DFT results

Q: What does DFT-LDA give for CdHfRh4Zn2 (space group P4/mmm)?
A: The mean density of states in a window of roughly ±0.2 eV centred on E$_F$ is 0.385 states/eV per atom.

Q: What does LDA+SOC give for BaAgAl$_2$ (space group R$\bar{3}$m, no. 166)?
A: The mean density of states in a window of roughly ±0.2 eV centred on E$_F$ is 0.799 states/eV per atom and the Fermi velocity averaged over the Fermi surface is 4.011 10⁵ m/s.

Task: estimate the vdW-DF-cx result for Hf4Ru3Zn (space group P4/mmm) (on the lattice of Hf4Fe3Zn).
Answer: mean density of states in a window of roughly ±0.2 eV centred on E$_F$ 0.251 states/eV per atom

Q: What does DFT-LDA give for Zn$_4$As (space group Pm$\bar{3}$m, no. 221)?
A: The mean density of states in a window of roughly ±0.2 eV centred on E$_F$ is 0.355 states/eV per atom.